First-principles data

Na6Cu3Ti2SnO12 in C2/m
functional: HSE06, on the structure from r2SCAN+U
electronic permittivity: 3.86